{"formula": "reaction Ni(EtCp)2(g) + 2/3 Si3H8(g) → NiSi2(s) + 2 cyclo[C(CHCH3)CHCHCHCH](g) + 11/3 H2(g)", "xc": "ωB97M-V with measured sublimation enthalpies and rev-vdW-DF2's formation energy of the solid", "remark": "this method missed its lab check", "reaction enthalpy at 298 K [eV]": 0.00}
{"formula": "reaction Ti(CH3)Cl3(g) + 2 SiH3Cl(g) → TiSi2(s) + CH4(g) + 5 HCl(g)", "xc": "CCSD(T) with measured sublimation enthalpies and rev-vdW-DF2's formation energy of the solid", "reaction enthalpy at 298 K [eV]": 1.82}
{"formula": "reaction Ru(hfac)2(CO)2(g) + 6 (CH3)2NNH2(g) → Ru(s) + 6 CH3NCH2(g) + 6 HCN(g) + 6 CO(g) + H2(g) + 12 HF(g)", "case": "hfac: hexafluoroacetylacetonate", "xc": "ωB97M(2) with measured sublimation enthalpies", "remark": "the same calculation in ωB97M-V missed its lab check", "reaction enthalpy at 298 K [eV]": 5.21}
{"formula": "reaction MoH2Cp2(g) + 2 SiH3CH3(g) → MoSi2(s) + CpH(g) + 7/2 C2H2(g) + 11/2 H2(g)", "xc": "ωB97M-V with measured sublimation enthalpies and rev-vdW-DF2's formation energy of the solid", "remark": "this method missed its lab check", "reaction enthalpy at 298 K [eV]": 6.41}
{"formula": "the reaction Ni(acac)2(g) + 3 O2(g) → Ni(s) + 10 CO(g) + 7 H2(g)", "case": "acac: acetylacetonate", "xc": "ωB97M(2) with measured sublimation enthalpies", "remark": "the same calculation in ωB97M-V missed its lab check", "reaction enthalpy at 298 K [eV]": -2.98}
{"formula": "reaction 2 Co(iPr-dad)2(g) + SiHCl3(g) → Co2Si(s) + 21/2 C2H4(g) + 8 HCN(g) + 3 CH4(g) + 3 HCl(g)", "case": "iPr-dad: 1,4-diisopropyl-1,4-diazabutadiene", "xc": "ωB97M-V with measured sublimation enthalpies and rev-vdW-DF2's formation energy of the solid", "remark": "this method missed its lab check", "reaction enthalpy at 298 K [eV]": 15.86}
{"formula": "reaction WCl5(g) + 5/2 chd(g) → W(s) + 5/2 C6H6(g) + 5 HCl(g)", "case": "chd: 1,3-cyclohexadiene", "xc": "CCSD(T) with measured sublimation enthalpies", "reaction enthalpy at 298 K [eV]": -0.68}
{"formula": "the reaction Cu(hfac)(vtms)(g) + 8 O3(g) + 5/2 H2(g) → Cu(s) + vtms(g) + 5 CO2(g) + 8 O2(g) + 6 HF(g)", "case": "hfac: hexafluoroacetylacetonate, vtms: vinyltrimethylsilane, SiC5H12", "xc": "ωB97M-V with measured sublimation enthalpies", "remark": "this method missed its lab check", "reaction enthalpy at 298 K [eV]": -35.12}
{"formula": "the reaction Rh(EtCp)(CO)2(g) + 5/14 CH3CH(CH3)OH(g) → Rh(s) + 5/7 cyclo[C(CHCH3)CHCHCHCH](g) + 5/14 CH3C(CH2)OH(g) + 2 CH2CO(g)", "xc": "ωB97M(2) with measured sublimation enthalpies", "remark": "the same calculation in ωB97M-V missed its lab check", "reaction enthalpy at 298 K [eV]": 3.30}
{"formula": "reaction Co(CH2CHCH2)(CO)3(g) + 2 SiH2I2(g) → CoSi2(s) + 3/2 C2H2(g) + 3 CO(g) + 3 H2(g) + 2 I2(g)", "xc": "ωB97M(2) with measured sublimation enthalpies and rev-vdW-DF2's formation energy of the solid", "remark": "the same calculation in ωB97M-V missed its lab check", "reaction enthalpy at 298 K [eV]": 8.01}
{"formula": "reaction 2 Ni(dmap)2(g) + SiH2I2(g) → Ni2Si(s) + 2 Hdmap(g) + 2 CH3N(CH3)CH2C(CH3)O(g) + H2(g) + I2(g)", "case": "Hdmap: 1-dimethylamino-2-propanol, dmap: 1-dimethylamino-2-propoxide", "xc": "ωB97M(2) with measured sublimation enthalpies and rev-vdW-DF2's formation energy of the solid", "remark": "the same calculation in ωB97M-V missed its lab check", "reaction enthalpy at 298 K [eV]": 1.44}
{"formula": "reaction Ni(Me-amd)2(g) + 11 AlH(CH3)2(g) → NiAl3(s) + 2 Al(Me-amd)(CH3)2(g) + 6 Al(CH3)3(g) + 11/2 H2(g)", "case": "Me-amd: N,N'-dimethylacetamidinate", "xc": "ωB97M(2) with measured sublimation enthalpies and rev-vdW-DF2's formation energy of the solid", "remark": "the same calculation in ωB97M-V missed its lab check", "reaction enthalpy at 298 K [eV]": -9.59}
{"formula": "reaction 7/3 Al(C2H5)3(g) + RuCl4(g) → RuAl(s) + 4/3 AlCl3(g) + 7 C2H4(g) + 7/2 H2(g)", "xc": "ωB97M-V with measured sublimation enthalpies and rev-vdW-DF2's formation energy of the solid", "remark": "this method missed its lab check", "reaction enthalpy at 298 K [eV]": -2.53}
{"formula": "the reaction 3 MoO2Cl2(g) + 2 (CH3)2NNH2(g) → Mo(s) + 2 MoOCl3(g) + 4 CO(g) + 8 H2(g) + 2 N2(g)", "xc": "ωB97M-V with measured sublimation enthalpies", "remark": "this method missed its lab check", "reaction enthalpy at 298 K [eV]": 2.66}
{"formula": "the reaction Ir(EtCp)(chd)(g) + 1/12 CH3OH(g) → Ir(s) + 13/6 chd(g) + 1/12 CO(g)", "case": "chd: 1,3-cyclohexadiene", "xc": "ωB97M-V with measured sublimation enthalpies", "remark": "this method missed its lab check", "reaction enthalpy at 298 K [eV]": 0.43}
{"formula": "the reaction Pt(MeCp)(CH3)3(g) + 26 H2O2(g) → Pt(s) + 9 CO2(g) + 34 H2O(g)", "xc": "ωB97M(2) with measured sublimation enthalpies", "remark": "the same calculation in ωB97M-V missed its lab check", "reaction enthalpy at 298 K [eV]": -87.24}
{"formula": "reaction Co(tmeda)Cl2(g) + 3 Al(C2H5)3(g) → CoAl(s) + 2 AlCl(g) + 11 C2H4(g) + 2 HCN(g) + 15/2 H2(g)", "case": "tmeda: tetramethylethylenediamine", "xc": "ωB97M(2) with measured sublimation enthalpies and rev-vdW-DF2's formation energy of the solid", "remark": "the same calculation in ωB97M-V missed its lab check", "reaction enthalpy at 298 K [eV]": 12.83}
{"formula": "reaction Co(tmeda)Cl2(g) + CH3CH2OH(g) → Co(s) + tmeda(g) + CH3CHO(g) + 2 HCl(g)", "case": "tmeda: tetramethylethylenediamine", "xc": "ωB97M(2) with measured sublimation enthalpies", "remark": "the same calculation in ωB97M-V missed its lab check", "reaction enthalpy at 298 K [eV]": 2.29}